Computed values

According to PBE0-D3(BJ)//ωB97X-D3(BJ), the gas-phase reaction of the rhodium amidinate complex Rh(Me-amd)(CO)₂ with atomic chlorine to form Rh(CH₃NC(CH₂)NCH₃)(CO)₂ and HCl (Me-amd: N,N'-dimethylacetamidinate) (remark: the same calculation in ωB97M-V missed its lab check on transition metals' reaction enthalpies) has an enthalpy change of the reaction at 298 K of -35.3 kJ/mol.
At the HSE06 on r2SCAN geometries level, a Ga atom (bonded to 4 O at 1.79 to 1.96 Å) in non-crystalline Ga-Zn oxide of metal composition Ga:Zn = 1:1 (defect-free quenched configuration #3) (remark: such values missed their lab check; a learned potential made the glass) shows a C_Q (e²qQ/h) of ⁷¹Ga of 23.9 MHz.
At the PBEsol level, a 3-atom Mn nanocluster on β-Si₃N₄(101̄0) whose surface holds 4.5 NH₂ and 4.5 NH per nm² (unreacted with the surface) (remark: the same calculation in r2SCAN+rVV10 missed its lab check; may include a change of the surface itself; its magnetic state differs between methods) shows an energy difference between heaped or upright and flat-lying structures (former minus latter) of -0.16 eV.
At the ωB97X-D3(BJ) level, gaseous BH2(NiPr2) (name: (diisopropylamino)borane) shows a boron–hydrogen distance (centre to ligand) of 1.201 Å, a B-N internuclear distance of 1.387 Å, a H–B–H interatomic angle of 121 degrees, a minimum bond angle θ(H–B–N) of 119 degrees and a maximum H-B-N angle of 120 degrees.
At the LAK on r2SCAN geometries level, an O atom (bonded to 4 Zn; 3.11 Å from the defect) at interstitial H (charge -1; as H on metal; nearest metals Zn at 1.6 Å, In at 2.2 Å, Zn at 2.4 Å, Zn at 3.1 Å and In at 3.3 Å) in non-crystalline In-Zn oxide of metal composition In:Zn = 1:2 (remark: such values missed their lab check; a learned potential made the glass; usually not the lowest form at this charge) shows a nuclear quadrupole coupling constant C_Q of ¹⁷O of 2.59 MHz.
At the r²SCAN level, La–Gd co-doped polar o-phase Hf₀.₅Zr₀.₅O₂ (Pca2_1) with La on 3.12% and Gd on 3.12% of cation sites, compensated by vacancies on 1.56% of O sites (fully relaxed at zero stress, one Hf₁₅Zr₁₅LaGdO₆₃ special quasirandom structure, uniform switching path that exchanges the polar and spacer layers) (remark: not checked against measurements) shows a polarization reversal barrier of 51.5 meV per formula unit, an end-point energy difference of the switching path (final minus initial) at fixed dopant arrangement of 14.7 meV per formula unit and a c-axis spontaneous polarization, half the polarization change on switching of 45.9 μC cm⁻².
According to HSE06, a fluorine-on-oxygen substitution in cubic Sc₂O₃ (#206) (spin state with total moment 0 μB for defect charge +1 and 1 μB for defect charge 0) has a mass-weighted atomic displacement between the relaxed +1 and 0 charge states of 2.19 amu^½ Å and a ΔR_max between charge states +1 and 0 of 0.19 Å.
According to PBEsol, the band of the symmetric C-H stretch of CH2 bonded to C and three Mo (one mode per cell) at the reacting site before the step Et* + H* → C2H6 (earlier: C2H6 dissociates at a bond to H) on clean (110) surface of molybdenum (in-plane cell area of 1.1 nm²) (remark: such values missed their lab check in r2SCAN+rVV10) has a vibrational frequency in the harmonic approximation of 2517 cm-1.
According to PBEsol on r2SCAN geometries, the Si PKA in Si₂N₂O (sinoite structure, c < b < a, PKA with 3 N and 1 O nearest neighbours, 200 atoms at 0 K, launch direction [-0.32 1 -0.84] lying 36° from the nearest bond, closest pass 1.0 Å to the O atom 3.6 Å ahead, a single trajectory at a recoil energy of 61.6 eV) (remark: not checked against measurements) has a total formation energy of the relaxed residual defects of 6.09 eV.
At the r²SCAN level, Cu on B's site in BN (F-43m) (net spin 2 μB at charge 0 and 1 μB at charge -1, in a metastable form at charge 0) shows a mass-weighted atomic displacement between the relaxed 0 and -1 charge states of 0.76 amu^½ Å and a ΔR_max between charge states 0 and -1 of 0.07 Å.
According to HSE06, tetragonal (P42/nmc) Hf0.5Zr0.5O2 with Y on 6.25% of the cation sites and P on 6.25% of the cation sites (stress-free, one quasi-random Hf14Zr14Y2P2O64 cell) (remark: the same calculation in r2SCAN+rVV10 missed its lab check; the tetragonal cell is distorted, and is tetragonal only on average; linear only in small fields) has a direction-averaged clamped-strain static permittivity of 32.9, a smallest principal component of the clamped static dielectric tensor of 22.9, an intermediate principal clamped static permittivity ε^S of 34.2 and an ε_max^S (static, largest principal value) of 41.6.
At the PBEsol on r2SCAN geometries level, solute In atoms in HfN (#225) (chemical-potential range limited by precipitation of the pure elements or by vacancies forming spontaneously, without other compounds as competing phases) (remark: the same calculation in r2SCAN missed its lab check) shows an activation energy for Hf-vacancy-mediated diffusion at equilibrium under Hf-rich conditions, referenced to the most stable site of 6.45 eV, an equilibrium activation energy Q for diffusion via N vacancies in the Hf-rich limit, measured from its lowest-energy site of 5.64 eV, an equilibrium activation energy Q for diffusion via Hf vacancies in the N-rich limit, measured from its lowest-energy site of 4.55 eV and an activation energy for N-vacancy-mediated diffusion at equilibrium under N-rich conditions, referenced to the most stable site of 11.33 eV.
At the r²SCAN level, 4H-SiC:In (P63mc, 0.781% of C sites, [In] = 3.8×10²⁰ cm⁻³) (r2SCAN cell dimensions of the dopant-free crystal, periodic neutral dopants, h site 4-fold coordinated by Si, local point group 3m, spin-orbit effects excluded) (remark: not checked against measurements; another form is close in energy, and other methods may prefer it) shows a calculated mean energy of the second-lowest minority-spin In p level in the gap (above the valence band edge) of 1.62 eV, a calculated bottom of the second-lowest minority-spin In p level in the gap (above the valence band edge) of 1.43 eV, a calculated top of the second-lowest minority-spin In p level in the gap (above the valence band edge) of 1.85 eV, a filling of the second-lowest minority-spin In p level in the gap of 51 % and a share on In of the second-lowest minority-spin In p level in the gap of 32 %.
According to r2SCAN+rVV10, a 5-atom In cluster on bare GaAs(110) (lowest heaped or upright form) has a min. d(In–In), intracluster of 2.89 Å, a min. distance to a surface gallium atom of 2.72 Å, a cluster charge by Bader (QTAIM) partitioning of 1.28 e, a sum of the Hirshfeld spin moments of the cluster atoms of 0.5 Bohr magnetons and an energy to detach the cluster from the support with its shape held frozen (positive if bound) of 6.06 eV.
At the PBEsol + non-self-consistent spin-orbit coupling on rescaled r2SCAN geometries level, an isolated 1.7 nm thick (010) slab of HfSi₂ (#63) (atomic layers: 11, termination: Si on Hf (both faces), unrelaxed first interlayer spacing: 2.10 Å, temperature: 300 K, current direction: [001]) (remark: not checked against measurements) shows a ballistic conductance per width G/W at -0.2 eV relative to the Fermi level of 12.9 G₀/nm, a ballistic conductance per width G/W at -0.1 eV relative to the Fermi level of 12.3 G₀/nm, a ballistic conductance per width G/W at +0.1 eV relative to the Fermi level of 9.87 G₀/nm and a ballistic conductance per width G/W at +0.2 eV relative to the Fermi level of 9.75 G₀/nm.
At the HSE06 level, an O vacancy near the interface of amorphous Y2O3 on amorphous SiO2 (4.3 Å into the amorphous SiO2 from interface 1, at a site bonded to 2 Si) (remark: one site in one model) shows a total spin moment in charge state 0 of 0.00 Bohr magnetons and a minimum Si–Si distance across the vacancy (q = 0) of 2.39 Å.